Calculated properties

According to r2SCAN+rVV10, the reaction As-As + H2 → As-H + H-As of one molecule with one As-As bond in amorphous As2Se3 (at one 2.54 Å bond picked as typical, with the attacked As bonded to 2 Se and 1 As, and the leaving As to 2 Se and 1 As at angles of 86° and 96° to the bond, with the molecule beside it, before it reacts) (remark: a learned potential made the glass) has a net Bader charge of the arsenic atom under attack of 0.35 e, a leaving As Bader charge of 0.37 e, a Bader charge of the molecule-derived attacking H of -0.04 e and a QTAIM charge of the transferred H atom of 0.01 e.